First-principles data

We ran PET-OMat-S (machine-learned potential) on FeIr3 (Pm-3m) (+1.5% uniaxial strain along [110]) and found that its volume is 14.0 Å³/atom.

We ran EAM (force field) on orthorhombic CuPtNi₂Al₂ (Amm2) and found that its volume is 13.2 Å³/atom.